First-principles data

With r2SCAN, we obtain for a neutral vacancy on the Ca sublattice in Ca2MgZn4Ge3 (space group #115) (30-atom host supercell) a density of states within about 0.4 eV of the Fermi level of 0.241 states/eV per atom. Calculations on Na2InGaSe4(1 0 0) (space group #82) (10.1 Å thick film) with PBEsol yield a surface energy of 0.41 J/m2. Calculations on PdNi2(10-10) (space group #164) (9.0 Å thick film) with LDA (remark: doubtful: it includes the strain energy of another functional's geometry) yield a surface energy of 2.48 J/m2. Calculations on Ti6WAl5(0 1 0) (space group #65) (6.2 Å thick film) with r2SCAN yield a surface energy of 1.91 J/m2. Calculations on a neutral vacancy on the Al sublattice in Ti6Al2O (space group #225) (36-atom host supercell) with r2SCAN+D3(BJ)-ATM (remark: doubtful: the moment doesn't fit the electron count, so bands are partly filled on this k-mesh) yield a calculated gap between filled and empty levels of 0.000 eV. With r2SCAN+D3(BJ), we obtain for Al2SeSCl2 (space group #6) a volume of 24.4 Å³/atom. Calculations on Se substituting for S (site 2 of 8) in TiMo2VS8 (space group #156) (1 out of 24) with LDA yield a density of states within about 0.4 eV of the Fermi level of 0.318 states/eV per atom, a net spin moment of the cell of 0.000 μB and a largest spin moment on one atom of 0.000 μB. Calculations on Bi substituting for Sn (next to 1 Ge and 3 Sn) in Sn5Ge2Si5 (space group Pm) (1 in 10) with r2SCAN+SOC yield a density of states within about 0.4 eV of the Fermi level of 0.185 states/eV per atom. Calculations on CsCo2P2(1 0 1) (space group #139) (14.1 Å thick film) with r2SCAN yield a net moment of 0.10 μB/atom. With PBEsol, we obtain for WPt6Ni (space group #123) a volume of 14.5 Å³/atom. Calculations on Hf3SnTe4 (space group #107) with r2SCAN+rVV10 yield a shear modulus (Hill average) of 26.63 GPa, a Young's modulus (Hill average) of 65.63 GPa and a Poisson's ratio (Hill average) of 0.232. With r2SCAN, we obtain for Sn substituting for vanadium in B-vanadium(V) oxide (1 out of 12) a lattice constant a of 12.01 Å, a lattice constant b of 4.657 Å, a lattice constant c of 5.370 Å, a mean distance from the doped site to its 3 nearest neighbours of 2.007 Å and a change in volume per atom of 2.309 %.